| Compound | Space group | Functional | Remark | Energy of mixing ΔE_mix (reference states: GdAg and LiAg, both in space group Pm3̄m) [meV/atom] |
|---|---|---|---|---|
| LiGd₃Ag₄ | Im3̄m | DFT (PBEsol) | doubtful: the cell and its end members may not have kept one structure | 62.18 |